First-principles data

## SrSc$_2$Si$_3$O$_{10}$ in P2$_1$/m, no. 11, for T = 600 K
r2SCAN meta-GGA results
third-order force as a percentage of the second-order force for classical thermal displacements: 20
percentage of the inverse lifetime of heat-carrying phonons due to four-phonon collisions: 12
tunnelling contribution as a percentage of thermal conductivity: 26